Simulation summary

Compound & Symmetry & System & Functional & Substitution energy [eV] \\
\hline
MoCrC2 & P-3m1 & Ni-for-Cr substitution (site 1 of 2), sublattice concentration 1/8 & PBEsol & 2.15 \\